{"compound": "Si5C2Sn3", "space_group": "Cm", "system": "+1% uniaxial strain along [010]", "method": "DFT (r2SCAN)", "density of states within about 0.2 eV of the Fermi level [states/eV per atom]": 0.202}
{"compound": "AuPbSb", "space_group": "F-43m", "system": "constrained to the AuSnSb lattice", "method": "OFR2", "density of states within about 0.2 eV of the Fermi level [states/eV per atom]": 0.272, "mean Fermi velocity [10⁵ m/s]": 7.080}
{"compound": "Ti3IrPt2Si3", "space_group": "P3m1", "method": "hybrid DFT (HSE06)", "remark": "doubtful: the average over energy may be far from the value at the Fermi level itself, and can even change the other way", "density of states within about 0.2 eV of the Fermi level [states/eV per atom]": 0.365}
{"compound": "rock-salt GaTe", "system": "under an applied pressure of 6 GPa", "method": "DFT (LDA)", "density of states within about 0.2 eV of the Fermi level [states/eV per atom]": 0.334, "mean Fermi velocity [10⁵ m/s]": 13.32}
{"compound": "CuBeSe2", "space_group": "I-42d", "system": "+1% uniaxial strain along [110], other dimensions held", "method": "DFT (r2SCAN)", "density of states within about 0.2 eV of the Fermi level [states/eV per atom]": 0.685, "energy relative to the unstrained cell [meV/atom]": 0.617, "uniaxial stress, positive in tension [GPa]": 1.200}
{"compound": "TiMoCN", "space_group": "R3m", "method": "TPSS", "density of states within about 0.2 eV of the Fermi level [states/eV per atom]": 0.390, "mean Fermi velocity [10⁵ m/s]": 5.267}
{"compound": "Pt2In", "space_group": "P63/mmc", "method": "PBEsol+SOC", "density of states within about 0.2 eV of the Fermi level [states/eV per atom]": 0.337}
{"compound": "Ni3S", "space_group": "C2/m", "system": "strained +5.4% in shear between [010] and [100]", "method": "DFT-PBEsol", "density of states within about 0.2 eV of the Fermi level [states/eV per atom]": 0.946, "energy relative to the unstrained cell [meV/atom]": 7.197, "shear stress [GPa]": 3.709}